Simulation summary

Calculations on W6PtAl in No. 200 ((001) biaxial strain, ε = +0.5%) with revPBE yield a density of states within about 0.2 eV of the Fermi level of 0.440 states/eV per atom. Calculations on SiGa in I-4m2 with DFT (PBEsol) yield a density of states within about 0.2 eV of the Fermi level of 0.426 states/eV per atom and a mean Fermi velocity of 11.66 10⁵ m/s. Calculations on Ga2NP in No. 156 ((0001) biaxial strain, ε = -1.2%) with DFT (PBE) yield a density of states within about 0.2 eV of the Fermi level of 0.083 states/eV per atom. Calculations on AgMgSb in No. 129 (constrained to the KMgSb lattice) with DFT (PBE) (remark: doubtful) yield a density of states within about 0.2 eV of the Fermi level of 0.179 states/eV per atom. With DFT (PBE), we obtain for Co4HfZrSi4 in No. 65 a density of states within about 0.2 eV of the Fermi level of 0.496 states/eV per atom. Calculations on NaSn2AsBr2 in No. 187 with DFT (PBEsol) yield a density of states within about 0.2 eV of the Fermi level of 0.130 states/eV per atom, a shear modulus (Hill average) of 13.58 GPa, a Young's modulus (Hill average) of 35.81 GPa, an elastic constant C11 of 43.68 GPa, an elastic constant C12 of 21.30 GPa and an elastic constant C13 of 25.41 GPa. Calculations on palladium (Pd) in No. 166 with DFT-LDA yield a density of states within about 0.2 eV of the Fermi level of 2.239 states/eV per atom and a mean Fermi velocity of 2.370 10⁵ m/s. Calculations on NaSn3 in No. 221 (under uniaxial strain of -2.4% in the [001] direction) with DFT-LDA yield a density of states within about 0.2 eV of the Fermi level of 0.407 states/eV per atom and a uniaxial stress, positive in tension of -0.730 GPa. Calculations on eta-AuSn4 in No. 68 ((010) biaxial strain, ε = -0.8%) with WC yield a density of states within about 0.2 eV of the Fermi level of 0.458 states/eV per atom. With DFT (PBE), we obtain for CuWO3 in No. 221 a density of states within about 0.2 eV of the Fermi level of 0.239 states/eV per atom, a shear modulus (Hill average) of 42.06 GPa, a Young's modulus (Hill average) of 118.8 GPa, an elastic constant C11 of 444.2 GPa, an elastic constant C12 of 116.0 GPa and an elastic constant C44 of 8.35 GPa. With WC, we obtain for NiCu in No. 221 (remark: doubtful) a density of states within about 0.2 eV of the Fermi level of 1.214 states/eV per atom and a spin polarisation near the Fermi level of -54.82 %. With DFT (PBE), we obtain for TaNb4CN4 in No. 38 (strained +0.75% in shear between [010] and [100]) a density of states within about 0.2 eV of the Fermi level of 0.334 states/eV per atom, an energy relative to the unstrained cell of 0.360 meV/atom and a shear stress of 1.401 GPa. With LDA+U, we obtain for InMnF4 in No. 215 (remark: not the ground state) a density of states within about 0.2 eV of the Fermi level of 0.307 states/eV per atom, a spin polarisation near the Fermi level of -45.20 % and a largest spin moment on one atom of 4.425 μB. Calculations on Si7C3 in R3m (-0.75% biaxial strain in the (0001) plane) with BLYP yield a density of states within about 0.2 eV of the Fermi level of 0.153 states/eV per atom and a mean in-plane stress, positive in tension of -1.519 GPa. Calculations on SiSn in No. 160 (under uniaxial strain of -2.25% in the [11-20] direction) with revPBE+D3(BJ) yield a density of states within about 0.2 eV of the Fermi level of 0.109 states/eV per atom. With LDA (VWN), we obtain for Ru2Ni in No. 194 a density of states within about 0.2 eV of the Fermi level of 1.119 states/eV per atom. Calculations on B2 ScRu (ε_biax = +3% in the (111) plane, all other strains zero) with DFT (PBE) yield a density of states within about 0.2 eV of the Fermi level of 1.022 states/eV per atom, a mean Fermi velocity of 4.770 10⁵ m/s, an energy relative to the unstrained cell of 27.13 meV/atom and a mean in-plane stress, positive in tension of 8.131 GPa. With r2SCAN meta-GGA, we obtain for Hf3N2 in No. 160 a density of states within about 0.2 eV of the Fermi level of 0.521 states/eV per atom. With DFT (PBE), we obtain for α-elemental iron a density of states within about 0.2 eV of the Fermi level of 0.962 states/eV per atom, a mean Fermi velocity of 3.936 10⁵ m/s, a spin polarisation near the Fermi level of 47.38 % and a largest spin moment on one atom of 2.232 μB. As measured, it has an ordered moment of 2.18 μB (for Fe, spin moment, 3d plus 4s, neutron diffraction). With PBE+D3(BJ), we obtain for Hg2Sb2Te5 in No. 164 ((0001) biaxial strain, ε = -2%) (remark: doubtful) a density of states within about 0.2 eV of the Fermi level of 0.283 states/eV per atom and an energy relative to the unstrained cell of 4.212 meV/atom. With LAK, we obtain for HfAlC2 in No. 166 ((0001) biaxial strain, ε = -1%) a density of states within about 0.2 eV of the Fermi level of 0.508 states/eV per atom, a mean Fermi velocity of 4.697 10⁵ m/s, an energy relative to the unstrained cell of 3.268 meV/atom and a mean in-plane stress, positive in tension of -4.485 GPa. Calculations on Ni6TlAlN2 in No. 123 ((001) biaxial strain, ε = +1.5%) with r2SCAN meta-GGA yield a density of states within about 0.2 eV of the Fermi level of 0.464 states/eV per atom, an energy relative to the unstrained cell of 4.606 meV/atom and a mean in-plane stress, positive in tension of 4.405 GPa. Calculations on body-centered cubic elemental rubidium with DFT-LDA yield a density of states within about 0.2 eV of the Fermi level of 0.889 states/eV per atom and a mean Fermi velocity of 7.049 10⁵ m/s. With DFT-LDA, we obtain for Co3Pt2Cu3 in No. 99 (ε_biax = -3% in the (001) plane, all other strains zero) a density of states within about 0.2 eV of the Fermi level of 0.850 states/eV per atom, a spin polarisation near the Fermi level of -47.10 % and a largest spin moment on one atom of 1.538 μB. With DFT (PBEsol), we obtain for WPH in No. 187 a density of states within about 0.2 eV of the Fermi level of 0.276 states/eV per atom. Calculations on Pd2Ni2SiGe3 in Pm (+1% biaxial strain in the (001) plane) with DFT (PBEsol) yield a density of states within about 0.2 eV of the Fermi level of 0.288 states/eV per atom, an energy relative to the unstrained cell of 1.799 meV/atom and a mean in-plane stress, positive in tension of 2.015 GPa. With SCAN, we obtain for MgAg3 in No. 221 (constrained to the MgPd3 lattice) a density of states within about 0.2 eV of the Fermi level of 0.247 states/eV per atom and a mean Fermi velocity of 12.79 10⁵ m/s. With r2SCAN meta-GGA, we obtain for NiAuMg2 in No. 123 ((110) biaxial strain, ε = +1%) a density of states within about 0.2 eV of the Fermi level of 0.460 states/eV per atom and a mean Fermi velocity of 6.885 10⁵ m/s. Calculations on Ti3IrSi4 in No. 6 ((001) biaxial strain, ε = +1.6%) with DFT (PBEsol) yield a density of states within about 0.2 eV of the Fermi level of 0.551 states/eV per atom, an energy relative to the unstrained cell of 5.278 meV/atom and a mean in-plane stress, positive in tension of 3.871 GPa. Calculations on Pd2Ni2GeSi3 in No. 6 ((001) biaxial strain, ε = +2%) with DFT (PBEsol) yield a density of states within about 0.2 eV of the Fermi level of 0.276 states/eV per atom, an energy relative to the unstrained cell of 6.670 meV/atom and a mean in-plane stress, positive in tension of 4.095 GPa. Calculations on bismuth disulfide (BiS2) in No. 164 with r2SCAN+D4 (remark: doubtful: it relaxed to a cell whose proportions differ from the given one's by over 8%) yield a density of states within about 0.2 eV of the Fermi level of 0.798 states/eV per atom, a mean Fermi velocity of 3.839 10⁵ m/s and an energy relative to the C2/m structure of 278.8 meV/atom. Calculations on a sheet of WReO6 with vdW-DF-cx yield a density of states within about 0.2 eV of the Fermi level of 0.242 states/eV per atom.